Relaxed structures from a DFT study of these cases:
- bis(cyclopentadienyl)dimethylhafnium adsorbed on a full inhibitor layer of acetylacetone (enol) (bound by Hacac → C5H7O2* + ½ H2; 2.7 per nm²) on bare Cu(111)
- the reaction [C5H7O2]* + HfCp2Me2 → Me* + [C5H7O2]Hf(C5H5)2Me* (HfCp2Me2 = bis(cyclopentadienyl)dimethylhafnium) at a full inhibitor layer of acetylacetone (enol) (bound by Hacac → C5H7O2* + ½ H2; 2.7 per nm²) on bare Cu(111)
- bis(cyclopentadienyl)dimethylhafnium adsorbed on a full inhibitor layer of acetylacetone (enol) (bound by Hacac → C5H7O2* + ½ H2; 2.7 per nm²), less one molecule per cell, on bare Cu(111)
- the reaction HfCp2Me2 → HfC11H13* + CH3* (HfCp2Me2 = bis(cyclopentadienyl)dimethylhafnium) at a full inhibitor layer of acetylacetone (enol) (bound by Hacac → C5H7O2* + ½ H2; 2.7 per nm²), less one molecule per cell, on bare Cu(111)

They can include metastable forms and reference structures, such as a clean host or a free molecule. Learned potentials proposed many of the starting structures, and made any amorphous part.

A slab (C32Cu108H44HfO8), relaxed in r2SCAN+rVV10 with the first 54 atoms held:
193
Lattice="13.0813 0 0 -6.5407 11.3288 0 0 0 30" pbc="T T F"
Cu 2.907 0 6
Cu 7.267 0 6
Cu 11.628 0 6
Cu 0.727 1.259 6
Cu 5.087 1.259 6
Cu 9.448 1.259 6
Cu -1.454 2.518 6
Cu 2.907 2.518 6
Cu 7.267 2.518 6
Cu 0.727 3.776 6
Cu 5.087 3.776 6
Cu 9.448 3.776 6
Cu -1.454 5.035 6
Cu 2.907 5.035 6
Cu 7.267 5.035 6
Cu -3.634 6.294 6
Cu 0.727 6.294 6
Cu 5.087 6.294 6
Cu -1.454 7.553 6
Cu 2.907 7.553 6
Cu 7.267 7.553 6
Cu -3.634 8.811 6
Cu 0.727 8.811 6
Cu 5.087 8.811 6
Cu -5.814 10.07 6
Cu -1.453 10.07 6
Cu 2.907 10.07 6
Cu 1.454 0 8.056
Cu 5.814 0 8.056
Cu 10.174 0 8.056
Cu -0.727 1.259 8.056
Cu 3.634 1.259 8.056
Cu 7.994 1.259 8.056
Cu 1.454 2.518 8.056
Cu 5.814 2.518 8.056
Cu 10.174 2.518 8.056
Cu -0.727 3.776 8.056
Cu 3.634 3.776 8.056
Cu 7.994 3.776 8.056
Cu -2.907 5.035 8.056
Cu 1.454 5.035 8.056
Cu 5.814 5.035 8.056
Cu -0.727 6.294 8.056
Cu 3.634 6.294 8.056
Cu 7.994 6.294 8.056
Cu -2.907 7.553 8.056
Cu 1.454 7.553 8.056
Cu 5.814 7.553 8.056
Cu -5.087 8.811 8.056
Cu -0.727 8.811 8.056
Cu 3.634 8.811 8.056
Cu -2.907 10.07 8.056
Cu 1.454 10.07 8.056
Cu 5.814 10.07 8.056
Cu 10.894 1.245 10.115
Cu 2.189 1.257 10.082
Cu 6.534 1.259 10.12
Cu -0.024 2.514 10.091
Cu 4.352 2.51 10.077
Cu 8.699 2.501 10.114
Cu 6.524 3.743 10.138
Cu 2.182 3.753 10.095
Cu 10.886 3.757 10.089
Cu -0.007 5.02 10.066
Cu 4.362 5.007 10.096
Cu 8.708 5.012 10.086
Cu -2.187 6.286 10.064
Cu 2.176 6.282 10.069
Cu 6.546 6.299 10.106
Cu 4.354 7.545 10.086
Cu 0.004 7.551 10.107
Cu 8.709 7.554 10.125
Cu -2.205 8.803 10.121
Cu 6.541 8.795 10.133
Cu -4.375 10.048 10.123
Cu -0.018 10.033 10.13
Cu 4.346 10.054 10.113
Cu -2.174 11.322 10.099
Cu 2.184 11.311 10.112
Cu 6.532 11.313 10.078
Cu 2.163 8.815 10.157
Cu 2.858 0.022 12.079
Cu 11.633 0.017 12.094
Cu 9.409 1.199 12.115
Cu 0.746 1.301 12.077
Cu 5.052 1.278 12.134
Cu -1.39 2.53 12.15
Cu 0.738 3.78 12.123
Cu 9.433 3.814 12.116
Cu -1.429 5.036 12.092
Cu 2.883 5.035 12.107
Cu 7.249 5.008 12.119
Cu 0.73 6.239 12.086
Cu 5.077 6.243 12.117
Cu 9.472 6.236 12.082
Cu -1.464 7.491 12.089
Cu 2.905 7.491 12.104
Cu 5.054 8.716 12.12
Cu -5.814 10.098 12.134
Cu 0.692 11.297 12.085
Cu 2.908 2.525 12.177
Cu 7.28 2.509 12.231
Cu 5.049 3.762 12.19
Cu 7.25 7.471 12.22
Cu -3.639 8.77 12.191
Cu 2.903 10.043 12.21
Cu -1.446 10.079 12.15
Cu 0.707 8.759 12.259
O 10.226 2.458 13.645
O 5.88 10.235 13.715
O -2.733 9.923 13.838
C 4.312 2.427 13.852
O 8.222 8.135 13.955
H 4.862 1.556 14.237
O 7.398 2.173 14.24
O 3.043 10.395 14.182
H 3.297 2.377 14.271
H 4.798 3.314 14.285
O 0.295 8.265 14.257
H 2.796 8.164 14.364
H -1.173 4.168 14.641
H 1.136 0.575 14.711
H 4.89 7.521 14.777
C 10.243 2.889 14.864
H 8.641 5.631 14.921
C 5.92 10.748 14.905
C -4.268 7.732 15.011
C -2.516 9.504 15.029
C 0.901 7.526 15.069
C 2.329 7.483 15.068
H -0.661 10.541 15.148
H -0.785 2.599 15.332
C -1.527 3.403 15.347
H 5.052 5.85 15.336
H -5.126 10.292 15.341
C 3.446 10.715 15.328
C 7.814 2.544 15.365
C -5.808 11.144 15.399
C 8.348 6.439 15.606
C 4.656 6.839 15.596
C -3.203 8.43 15.606
C 9.134 2.915 15.695
H 1.739 3.494 15.672
H 7.259 6.422 15.653
C 4.794 10.947 15.695
C 3.186 6.736 15.829
H -0.968 6.794 15.758
C -1.475 10.244 15.814
H 0.391 5.642 15.919
C 0.087 6.688 16.006
H 1.491 11.265 15.967
H 6.056 3.382 16.24
H -1.937 11.153 16.218
H -1.604 3.829 16.345
H 0.716 0.22 16.411
C 2.387 10.82 16.397
H 6.249 1.657 16.52
C 6.79 2.605 16.476
H 5.164 7.184 16.5
H 3.952 2.31 16.595
H 8.78 6.243 16.587
H -2.865 8.089 16.576
H -1.082 9.656 16.644
C 1.882 3.119 16.677
H 9.304 3.259 16.707
H 2.126 9.804 16.713
H 4.968 11.323 16.695
O 2.807 5.896 16.767
H 0.27 6.979 17.043
C 3.064 2.515 17.174
H 9.257 0.06 17.267
H 7.239 2.818 17.446
C 0.961 3.204 17.737
H -0.018 3.649 17.696
H 5.933 5.348 17.66
Hf 2.901 4.701 18.35
C 2.843 2.184 18.535
C 5.344 5.272 18.561
C 1.555 2.629 18.89
H 4.58 7.347 18.854
H 0.272 5.598 18.956
H 5.542 3.124 19.078
H 3.545 1.694 19.191
C 4.642 6.325 19.197
C 5.138 4.096 19.312
C 1.227 5.703 19.477
H 1.434 6.775 19.573
H 1.097 2.553 19.865
C 4.006 5.797 20.339
C 4.3 4.415 20.407
H 1.081 5.316 20.491
H 3.384 6.344 21.028
H 3.948 3.727 21.161

A slab (C32Cu108H44HfO8), relaxed in r2SCAN+rVV10 with the first 54 atoms held:
193
Lattice="13.0813 0 0 -6.5407 11.3288 0 0 0 30" pbc="T T F"
Cu 2.907 0 6
Cu 7.267 0 6
Cu 11.628 0 6
Cu 0.727 1.259 6
Cu 5.087 1.259 6
Cu 9.448 1.259 6
Cu -1.454 2.518 6
Cu 2.907 2.518 6
Cu 7.267 2.518 6
Cu 0.727 3.776 6
Cu 5.087 3.776 6
Cu 9.448 3.776 6
Cu -1.454 5.035 6
Cu 2.907 5.035 6
Cu 7.267 5.035 6
Cu -3.634 6.294 6
Cu 0.727 6.294 6
Cu 5.087 6.294 6
Cu -1.454 7.553 6
Cu 2.907 7.553 6
Cu 7.267 7.553 6
Cu -3.634 8.811 6
Cu 0.727 8.811 6
Cu 5.087 8.811 6
Cu -5.814 10.07 6
Cu -1.453 10.07 6
Cu 2.907 10.07 6
Cu 1.454 0 8.056
Cu 5.814 0 8.056
Cu 10.174 0 8.056
Cu -0.727 1.259 8.056
Cu 3.634 1.259 8.056
Cu 7.994 1.259 8.056
Cu 1.454 2.518 8.056
Cu 5.814 2.518 8.056
Cu 10.174 2.518 8.056
Cu -0.727 3.776 8.056
Cu 3.634 3.776 8.056
Cu 7.994 3.776 8.056
Cu -2.907 5.035 8.056
Cu 1.454 5.035 8.056
Cu 5.814 5.035 8.056
Cu -0.727 6.294 8.056
Cu 3.634 6.294 8.056
Cu 7.994 6.294 8.056
Cu -2.907 7.553 8.056
Cu 1.454 7.553 8.056
Cu 5.814 7.553 8.056
Cu -5.087 8.811 8.056
Cu -0.727 8.811 8.056
Cu 3.634 8.811 8.056
Cu -2.907 10.07 8.056
Cu 1.454 10.07 8.056
Cu 5.814 10.07 8.056
Cu 2.18 1.248 10.06
Cu 6.52 1.237 10.125
Cu 10.881 1.244 10.13
Cu -0.026 2.514 10.084
Cu 4.351 2.5 10.083
Cu 8.713 2.483 10.101
Cu 2.183 3.741 10.109
Cu 6.532 3.749 10.088
Cu 10.894 3.753 10.094
Cu -0.007 5.021 10.078
Cu 4.351 5.02 10.073
Cu 8.698 5.021 10.067
Cu -2.19 6.278 10.066
Cu 2.17 6.273 10.072
Cu 6.539 6.294 10.11
Cu -0.001 7.535 10.069
Cu 4.358 7.54 10.103
Cu 8.709 7.555 10.122
Cu -2.202 8.794 10.116
Cu 2.185 8.809 10.107
Cu 6.537 8.791 10.129
Cu 4.346 10.046 10.117
Cu -0.013 10.06 10.128
Cu -2.179 11.295 10.1
Cu 6.53 11.31 10.071
Cu -4.358 10.063 10.153
Cu 2.186 11.309 10.158
Cu 0.716 1.295 12.041
Cu 2.885 0.06 12.126
Cu 5.04 1.265 12.147
Cu 7.224 2.542 12.129
Cu 0.731 3.785 12.122
Cu 5.081 3.789 12.107
Cu 9.43 3.805 12.076
Cu -1.441 5.022 12.128
Cu 2.901 5.006 12.118
Cu 7.255 4.995 12.12
Cu 5.063 6.237 12.135
Cu 9.479 6.229 12.07
Cu 0.727 6.259 12.118
Cu -1.426 7.467 12.08
Cu 2.889 7.473 12.104
Cu 0.719 8.738 12.103
Cu -5.795 10.105 12.119
Cu 5.083 11.32 12.079
Cu 9.457 1.262 12.191
Cu 2.896 2.527 12.185
Cu -1.413 2.557 12.169
Cu 7.246 7.458 12.195
Cu 5.048 8.695 12.154
Cu -3.64 8.777 12.202
Cu -1.425 10.01 12.174
Cu 2.893 9.997 12.215
Cu 0.671 11.269 12.161
O 5.814 10.062 13.628
C 3.593 1.23 13.826
O 8.019 1.204 13.755
O 10.765 1.739 13.839
O 8.227 7.986 13.922
O -2.503 9.46 13.888
H 3.123 0.326 14.234
H 4.614 1.24 14.229
O 2.948 9.867 14.218
H 3.081 2.09 14.279
H 8.032 5.415 14.741
H 1.323 6.744 14.698
H 0.894 0.42 14.895
C 8.784 7.39 14.911
C -2.238 8.781 14.945
H -0.153 9.197 14.901
C 5.845 10.367 14.891
C 8.072 1.626 14.969
C 10.492 2.218 14.993
H 2.496 5.461 14.969
H -1.05 3.66 15.079
H -5.14 10.081 15.129
H 6.146 2.404 15.368
C 2.03 6.343 15.426
C 3.391 10.07 15.373
C -5.906 10.811 15.404
H 6.267 0.654 15.5
C 8.063 6.216 15.494
C -3.067 7.779 15.457
C 9.218 2.144 15.573
H 2.831 7.07 15.584
C -0.959 9.123 15.641
C 6.785 1.587 15.723
C -1.466 2.875 15.721
H 5.14 5.112 15.69
H 7.025 6.495 15.691
C 4.741 10.334 15.724
H -0.666 2.145 15.88
H -0.543 6.064 15.875
H -1.068 10.109 16.102
H 3.02 3.538 16.155
H 1.505 10.596 16.223
H -2.718 7.226 16.32
H 8.556 5.841 16.391
H -0.694 8.402 16.412
C 5.009 4.464 16.547
C 2.382 10.012 16.497
H -5.903 10.974 16.481
H 9.113 2.526 16.58
H 2.041 8.979 16.621
H -1.774 3.313 16.668
C 1.364 5.984 16.716
H 6.918 1.701 16.797
C 3.902 3.607 16.774
C 0.004 5.885 16.794
H 4.926 10.573 16.763
H 4.266 8.23 17.288
H 2.783 10.369 17.445
C 5.933 4.257 17.604
H 6.896 4.731 17.708
O 2.179 5.772 17.727
O -2.055 5.535 17.818
C -0.827 5.578 17.939
H 6.567 7.046 17.908
C 4.12 2.912 17.976
C 4.502 7.788 18.243
H 3.445 2.208 18.434
C 5.375 3.32 18.498
Hf 3.928 5.38 18.582
C 5.72 7.153 18.567
H 0.461 4.451 19.243
C -0.204 5.315 19.287
H 5.823 2.971 19.416
C 3.668 7.742 19.388
H 2.659 8.119 19.45
H 0.42 6.155 19.598
C 5.633 6.688 19.899
H -0.995 5.143 20.015
H 2.571 3.489 20.218
C 3.121 4.407 20.442
H 6.399 6.147 20.435
C 4.367 7.065 20.409
H 2.433 5.079 20.965
H 3.909 4.139 21.156
H 3.999 6.854 21.399

A slab (C27Cu108H37HfO6), relaxed in r2SCAN+rVV10 with the first 54 atoms held:
179
Lattice="13.0813 0 0 -6.5407 11.3288 0 0 0 27.5" pbc="T T F"
Cu 2.907 0 6
Cu 7.267 0 6
Cu 11.628 0 6
Cu 0.727 1.259 6
Cu 5.087 1.259 6
Cu 9.448 1.259 6
Cu -1.454 2.518 6
Cu 2.907 2.518 6
Cu 7.267 2.518 6
Cu 0.727 3.776 6
Cu 5.087 3.776 6
Cu 9.448 3.776 6
Cu -1.454 5.035 6
Cu 2.907 5.035 6
Cu 7.267 5.035 6
Cu -3.634 6.294 6
Cu 0.727 6.294 6
Cu 5.087 6.294 6
Cu -1.454 7.553 6
Cu 2.907 7.553 6
Cu 7.267 7.553 6
Cu -3.634 8.811 6
Cu 0.727 8.811 6
Cu 5.087 8.811 6
Cu -5.814 10.07 6
Cu -1.453 10.07 6
Cu 2.907 10.07 6
Cu 1.454 0 8.055
Cu 5.814 0 8.055
Cu 10.174 0 8.055
Cu -0.727 1.259 8.055
Cu 3.634 1.259 8.055
Cu 7.994 1.259 8.055
Cu 1.454 2.518 8.055
Cu 5.814 2.518 8.055
Cu 10.174 2.518 8.055
Cu -0.727 3.776 8.055
Cu 3.634 3.776 8.055
Cu 7.994 3.776 8.055
Cu -2.907 5.035 8.055
Cu 1.454 5.035 8.055
Cu 5.814 5.035 8.055
Cu -0.727 6.294 8.055
Cu 3.634 6.294 8.055
Cu 7.994 6.294 8.055
Cu -2.907 7.553 8.055
Cu 1.454 7.553 8.055
Cu 5.814 7.553 8.055
Cu -5.087 8.811 8.055
Cu -0.727 8.811 8.055
Cu 3.634 8.811 8.055
Cu -2.907 10.07 8.055
Cu 1.454 10.07 8.055
Cu 5.814 10.07 8.055
Cu 8.722 0.003 10.111
Cu 2.175 1.255 10.066
Cu 6.538 1.252 10.1
Cu 10.891 1.259 10.125
Cu -0.023 2.514 10.129
Cu 4.353 2.501 10.075
Cu 8.716 2.508 10.145
Cu 2.153 3.761 10.118
Cu 6.535 3.758 10.094
Cu 10.886 3.755 10.136
Cu 0.002 5.01 10.112
Cu 4.358 5.023 10.076
Cu 8.709 5.017 10.106
Cu -2.194 6.277 10.075
Cu 2.186 6.281 10.092
Cu 6.548 6.293 10.129
Cu 0.008 7.537 10.075
Cu 4.355 7.541 10.082
Cu -2.205 8.809 10.128
Cu 2.173 8.798 10.086
Cu 6.539 8.785 10.098
Cu -4.363 10.039 10.104
Cu -0.03 10.047 10.114
Cu 4.349 10.055 10.073
Cu -2.183 11.3 10.099
Cu 6.528 11.32 10.061
Cu 8.715 7.544 10.155
Cu -1.405 7.527 12.048
Cu 2.876 0.015 12.081
Cu 0.74 1.199 12.079
Cu 5.046 1.236 12.113
Cu 2.906 2.487 12.125
Cu 5.02 3.756 12.099
Cu 2.913 5.019 12.128
Cu -1.407 5.056 12.098
Cu 7.193 5.053 12.119
Cu -3.619 6.289 12.118
Cu 0.758 6.286 12.119
Cu 5.052 6.275 12.126
Cu 2.923 7.532 12.124
Cu 0.743 8.793 12.12
Cu 5.061 8.79 12.116
Cu 2.907 10.027 12.112
Cu 7.238 10.076 12.081
Cu 0.712 11.283 12.124
Cu 5.102 11.254 12.088
Cu 9.422 1.167 12.204
Cu 7.175 2.412 12.15
Cu 11.648 2.473 12.197
Cu 0.775 3.755 12.225
Cu 9.459 3.775 12.154
Cu 7.208 7.545 12.232
Cu -3.633 8.809 12.218
Cu -1.442 10.072 12.228
O 7.824 3.641 13.615
O 10.393 1.979 13.881
O 9.997 5.265 13.854
O -0.249 3.314 13.975
O 8.269 8.118 13.969
O -2.385 9.451 14.002
H 4.322 0.759 14.786
H 1.946 1.859 14.871
C 7.732 3.76 14.898
H -0.65 8.001 14.868
H 5.939 9.273 14.85
H 3.366 10.89 14.927
C 10.817 1.458 14.974
C -0.033 2.562 14.984
H 0.445 5.535 14.987
C 0.977 6.475 15.015
C 0.399 7.767 14.965
C 1.451 8.719 15.033
C -5.081 8.865 14.971
H 1.331 9.791 14.991
C -2.917 10.101 14.97
C 9.627 5.342 15.073
C 2.38 6.631 15.119
C 2.675 8.012 15.12
H 6.734 1.923 15.231
H 5.679 3.313 15.156
H 3.104 5.832 15.194
H 3.66 8.446 15.193
C 12.063 1.732 15.544
C 1.362 2.522 15.527
C 6.645 2.968 15.545
H 1.821 3.509 15.469
H -2.682 7.264 15.466
C 6.621 8.757 15.543
C -4.179 9.806 15.499
C -2.134 11.262 15.508
C 9.924 0.43 15.598
H 8.902 0.813 15.644
C 8.567 4.6 15.621
H 6.313 7.709 15.572
H -1.075 10.999 15.552
C -2.682 6.281 15.946
H -1.644 5.945 16.012
H -4.518 10.398 16.339
H 12.325 1.188 16.442
H 4.055 0.271 16.482
H 1.408 2.14 16.546
H 6.532 9.208 16.53
H 10.256 0.117 16.587
H 6.655 3.042 16.631
H 8.386 4.692 16.684
H -3.099 6.363 16.949
H -1.504 8.854 17.056
Hf 1.394 7.602 17.255
H 0.513 10.63 17.281
H 1.923 4.875 17.494
H 4.153 7.081 17.51
H 0.173 4.993 17.559
C -0.714 8.834 17.792
H 3.942 8.8 17.812
C 1.098 5.474 17.897
C 0.349 9.769 17.91
C 3.501 7.813 17.999
C -0.563 7.878 18.821
H 1.125 5.384 18.988
H -1.195 7.02 18.987
C 1.143 9.388 19.015
H 3.554 7.643 19.08
H 2.037 9.887 19.356
C 0.586 8.217 19.57
H 0.989 7.655 20.399

A slab (C27Cu108H37HfO6), relaxed in r2SCAN+rVV10 with the first 54 atoms held:
179
Lattice="13.0813 0 0 -6.5407 11.3288 0 0 0 27.5" pbc="T T F"
Cu 2.907 0 6
Cu 7.267 0 6
Cu 11.628 0 6
Cu 0.727 1.259 6
Cu 5.087 1.259 6
Cu 9.448 1.259 6
Cu -1.454 2.518 6
Cu 2.907 2.518 6
Cu 7.267 2.518 6
Cu 0.727 3.776 6
Cu 5.087 3.776 6
Cu 9.448 3.776 6
Cu -1.454 5.035 6
Cu 2.907 5.035 6
Cu 7.267 5.035 6
Cu -3.634 6.294 6
Cu 0.727 6.294 6
Cu 5.087 6.294 6
Cu -1.454 7.553 6
Cu 2.907 7.553 6
Cu 7.267 7.553 6
Cu -3.634 8.811 6
Cu 0.727 8.811 6
Cu 5.087 8.811 6
Cu -5.814 10.07 6
Cu -1.453 10.07 6
Cu 2.907 10.07 6
Cu 1.454 0 8.055
Cu 5.814 0 8.055
Cu 10.174 0 8.055
Cu -0.727 1.259 8.055
Cu 3.634 1.259 8.055
Cu 7.994 1.259 8.055
Cu 1.454 2.518 8.055
Cu 5.814 2.518 8.055
Cu 10.174 2.518 8.055
Cu -0.727 3.776 8.055
Cu 3.634 3.776 8.055
Cu 7.994 3.776 8.055
Cu -2.907 5.035 8.055
Cu 1.454 5.035 8.055
Cu 5.814 5.035 8.055
Cu -0.727 6.294 8.055
Cu 3.634 6.294 8.055
Cu 7.994 6.294 8.055
Cu -2.907 7.553 8.055
Cu 1.454 7.553 8.055
Cu 5.814 7.553 8.055
Cu -5.087 8.811 8.055
Cu -0.727 8.811 8.055
Cu 3.634 8.811 8.055
Cu -2.907 10.07 8.055
Cu 1.454 10.07 8.055
Cu 5.814 10.07 8.055
Cu 10.891 1.249 10.069
Cu 2.172 1.251 10.07
Cu 6.543 1.262 10.105
Cu 0 2.511 10.075
Cu 4.36 2.516 10.11
Cu 8.714 2.513 10.121
Cu 2.18 3.763 10.076
Cu 10.883 3.766 10.129
Cu -0.022 5.018 10.116
Cu 4.367 5.016 10.103
Cu 8.715 5.007 10.143
Cu -2.191 6.259 10.115
Cu 2.176 6.278 10.087
Cu 6.548 6.288 10.124
Cu 0.007 7.537 10.08
Cu 4.356 7.529 10.091
Cu 8.716 7.544 10.144
Cu -2.204 8.8 10.141
Cu 2.173 8.797 10.09
Cu 6.532 8.798 10.084
Cu -4.363 10.041 10.104
Cu -0.038 10.044 10.114
Cu 4.348 10.062 10.075
Cu -2.182 11.303 10.096
Cu 2.159 11.306 10.071
Cu 6.529 11.322 10.078
Cu 6.541 3.768 10.156
Cu 2.88 0.036 12.071
Cu 9.474 1.149 12.073
Cu 0.725 1.248 12.135
Cu 5.072 1.227 12.115
Cu 11.672 2.425 12.075
Cu 2.883 2.493 12.133
Cu 0.754 3.731 12.113
Cu 2.874 5.007 12.104
Cu -3.547 6.3 12.139
Cu 0.744 6.261 12.132
Cu 5.031 6.319 12.131
Cu -1.403 7.504 12.079
Cu 2.898 7.529 12.127
Cu 0.731 8.782 12.125
Cu 5.03 8.82 12.099
Cu 2.892 10.035 12.123
Cu 7.224 10.124 12.077
Cu 0.723 11.272 12.104
Cu 5.075 11.296 12.134
Cu 7.245 2.413 12.192
Cu 5.019 3.697 12.19
Cu 9.489 3.673 12.195
Cu -1.381 4.985 12.219
Cu 7.272 5.038 12.153
Cu 7.179 7.615 12.153
Cu -3.612 8.824 12.223
Cu -1.443 10.068 12.23
O 5.806 4.848 13.729
O 8.395 5.813 13.74
O 8.058 8.585 13.841
O 8.337 2.892 13.883
O -2.259 4.157 13.938
O -2.428 9.607 14.069
H 4.605 0.836 14.705
H 5.733 9.581 14.714
H 7.646 0.518 14.799
H 0.058 3.241 14.824
C 8.792 2.29 14.917
C 11.031 3.394 14.941
C -5.25 9.322 14.866
H 0.078 9.448 14.891
C 5.972 4.829 15.005
C 8.234 5.869 14.998
H -0.607 6.859 14.962
C 0.399 7.247 15.038
C 0.766 8.622 14.994
C -2.977 10.348 14.955
C 2.174 8.699 15.1
H 2.763 9.606 15.11
H 1.643 5.411 15.222
C 1.585 6.487 15.164
H -3.22 7.216 15.211
C 2.678 7.384 15.212
H 3.717 7.115 15.335
C -4.296 10.194 15.407
C 4.403 0.125 15.521
C 7.879 1.285 15.55
C 10.069 2.507 15.45
H 4.813 3.125 15.466
H 3.92 4.622 15.516
C 6.462 9.236 15.462
C -0.699 3.478 15.584
C 7.083 5.378 15.644
H 6.229 8.187 15.669
H 6.934 1.771 15.806
C 4.879 4.17 15.783
C 9.357 6.448 15.802
H -1.169 11.066 15.841
H -0.511 4.506 15.908
H -3.004 5.65 16.008
H -4.616 10.824 16.225
H 3.921 0.647 16.346
H 10.346 1.921 16.316
H 8.309 0.816 16.434
H -0.589 2.803 16.431
H 6.356 9.828 16.37
H -1.716 8.656 16.646
H 7.08 5.39 16.727
H 9.017 6.862 16.751
H 5.027 4.221 16.86
Hf 1.273 7.813 17.297
C -1.139 8.501 17.546
H 3.904 8.837 17.492
H 3.008 5.607 17.604
H 2.811 10.178 17.823
H -0.242 10.506 17.929
H 1.387 5.023 17.959
H -1.447 6.335 17.959
C 2.969 9.106 17.996
C 2.066 5.873 18.093
C -0.997 7.277 18.236
C -0.361 9.471 18.217
H 3.128 8.983 19.074
H 2.263 5.953 19.167
C 0.237 8.852 19.343
C -0.157 7.498 19.355
H 0.141 6.755 20.076
H 0.889 9.332 20.054

A slab (C27Cu108H37HfO6), relaxed in r2SCAN+rVV10 with the first 54 atoms held:
179
Lattice="13.0813 0 0 -6.5407 11.3288 0 0 0 27.5" pbc="T T F"
Cu 2.907 0 6
Cu 7.267 0 6
Cu 11.628 0 6
Cu 0.727 1.259 6
Cu 5.087 1.259 6
Cu 9.448 1.259 6
Cu -1.454 2.518 6
Cu 2.907 2.518 6
Cu 7.267 2.518 6
Cu 0.727 3.776 6
Cu 5.087 3.776 6
Cu 9.448 3.776 6
Cu -1.454 5.035 6
Cu 2.907 5.035 6
Cu 7.267 5.035 6
Cu -3.634 6.294 6
Cu 0.727 6.294 6
Cu 5.087 6.294 6
Cu -1.454 7.553 6
Cu 2.907 7.553 6
Cu 7.267 7.553 6
Cu -3.634 8.811 6
Cu 0.727 8.811 6
Cu 5.087 8.811 6
Cu -5.814 10.07 6
Cu -1.453 10.07 6
Cu 2.907 10.07 6
Cu 1.454 0 8.055
Cu 5.814 0 8.055
Cu 10.174 0 8.055
Cu -0.727 1.259 8.055
Cu 3.634 1.259 8.055
Cu 7.994 1.259 8.055
Cu 1.454 2.518 8.055
Cu 5.814 2.518 8.055
Cu 10.174 2.518 8.055
Cu -0.727 3.776 8.055
Cu 3.634 3.776 8.055
Cu 7.994 3.776 8.055
Cu -2.907 5.035 8.055
Cu 1.454 5.035 8.055
Cu 5.814 5.035 8.055
Cu -0.727 6.294 8.055
Cu 3.634 6.294 8.055
Cu 7.994 6.294 8.055
Cu -2.907 7.553 8.055
Cu 1.454 7.553 8.055
Cu 5.814 7.553 8.055
Cu -5.087 8.811 8.055
Cu -0.727 8.811 8.055
Cu 3.634 8.811 8.055
Cu -2.907 10.07 8.055
Cu 1.454 10.07 8.055
Cu 5.814 10.07 8.055
Cu 8.731 0.008 10.088
Cu 13.06 0.008 10.091
Cu 2.157 1.233 10.118
Cu 6.541 1.258 10.082
Cu 10.882 1.252 10.13
Cu -0.023 2.502 10.093
Cu 4.353 2.515 10.082
Cu 2.17 3.764 10.06
Cu 6.537 3.765 10.091
Cu 10.881 3.765 10.141
Cu 0.008 5.047 10.091
Cu 4.37 5.035 10.111
Cu 8.716 5.008 10.106
Cu -2.177 6.285 10.078
Cu 2.165 6.292 10.11
Cu 6.533 6.29 10.127
Cu -0.009 7.533 10.089
Cu 4.33 7.539 10.082
Cu 8.713 7.557 10.119
Cu -2.197 8.792 10.133
Cu 2.169 8.78 10.095
Cu 6.52 8.782 10.104
Cu -4.356 10.049 10.104
Cu -0.004 10.032 10.092
Cu 4.371 10.047 10.113
Cu -2.192 11.307 10.079
Cu 8.731 2.511 10.176
Cu 7.234 10.066 12.046
Cu 2.881 0.029 12.141
Cu 5.067 1.239 12.07
Cu 7.242 2.443 12.127
Cu 2.889 2.51 12.113
Cu -1.469 2.566 12.141
Cu 0.729 3.786 12.066
Cu 5.021 3.757 12.131
Cu -1.408 5.049 12.115
Cu 2.875 5.004 12.078
Cu 7.286 5.065 12.101
Cu -3.586 6.271 12.071
Cu -1.416 7.513 12.145
Cu 2.869 10.029 12.054
Cu -1.41 10.054 12.114
Cu 5.045 11.234 12.136
Cu 0.702 11.291 12.063
Cu 9.433 1.211 12.231
Cu 0.739 1.264 12.171
Cu 5.039 6.315 12.159
Cu 2.878 7.512 12.219
Cu 7.28 7.538 12.17
Cu 0.729 8.744 12.175
Cu -3.635 8.772 12.203
Cu 5.051 8.759 12.184
Cu 9.452 3.792 12.267
Cu 0.737 6.307 12.283
O 6.533 3.82 13.605
O 12.181 1.223 13.667
O -3.006 10.109 13.765
C 4.667 7.474 13.915
O 8.201 8.02 14.037
O 9.246 1.038 14.218
H 2.067 4.37 14.227
H 0.077 10.186 14.239
O 9.357 4.066 14.299
H 5.288 6.66 14.319
H 5.118 8.407 14.29
H 3.677 7.387 14.373
H 2.648 9.48 14.438
H -2.035 7.887 14.573
H -2.05 6.129 14.774
C 6.411 3.804 14.897
H -0.519 4.104 14.852
C 12.196 1.119 14.963
H 4.583 2.752 14.968
H 4.419 4.481 14.95
C -3.278 10.292 15.01
C 1.59 4.756 15.119
Hf 0.574 7.084 15.139
C 0.521 9.653 15.07
H 0.984 0.189 15.24
H 3.354 1.056 15.168
H 1.056 1.946 15.172
C -1.659 7.063 15.192
C 1.881 9.275 15.173
C 8.24 8.359 15.252
H 4.912 0.273 15.374
C 9.703 0.98 15.383
C 5.011 3.67 15.382
C 8.848 4.054 15.444
C 0.233 4.584 15.464
C 3.852 0.194 15.626
C 0.479 1.104 15.565
C 11.074 1.001 15.761
C 7.472 3.918 15.768
C -4.1 9.454 15.752
H 7.361 6.526 15.903
H 7.698 0.992 16.137
C 2.22 5.496 16.148
H 3.256 5.791 16.183
H -2.103 7.201 16.187
C 7.416 7.565 16.228
H 6.395 7.961 16.243
C -0.134 9.259 16.252
H 10.698 3.675 16.438
C 2.065 8.638 16.415
C 8.71 0.873 16.518
H 4.919 3.672 16.468
H -1.179 9.393 16.477
C 9.785 4.244 16.61
H 3.716 0.237 16.707
H 0.466 1.139 16.654
C 0.03 5.187 16.727
H -3.031 5.303 16.656
H 11.262 0.932 16.826
H 7.227 3.899 16.822
H 2.998 8.248 16.792
H -4.207 9.677 16.807
H 2.26 11.224 16.997
C 0.811 8.626 17.084
C 1.256 5.731 17.155
H 7.818 7.623 17.241
H 8.91 1.629 17.279
H -0.898 5.231 17.27
H 9.337 3.957 17.561
H 1.436 6.231 18.091
H 0.614 8.243 18.072
